Formula & Space group & experiment & Functional & Result \\
\hline
ilmenite iron(II) titanate & R$\bar{3}$ & a = 5.083, c = 14.04 Å (ilmenite) & DFT-LDA & lattice constant a 4.966 Å; lattice constant c 13.698 Å \\
Ba$_2$O$_{15}$P$_5$Rb & Pc & - & r2SCAN+rVV10 & lattice constant a 8.649 Å; lattice constant b 7.273 Å; lattice constant c 13.799 Å; cell angle β 128.39 degrees \\
Ti$_3$O$_5$(OH)$_2$ (hydrogen trititanate) & C2/m & - & r2SCAN0 & lattice constant a 16.058 Å; lattice constant b 3.712 Å; lattice constant c 9.359 Å; cell angle β 99.05 degrees \\
CInZr$_2$ MAX phase & - & a = 3.34, c = 14.91 Å (MAX phase) & DFT (PBE) & lattice constant a 3.366 Å; lattice constant c 15.104 Å \\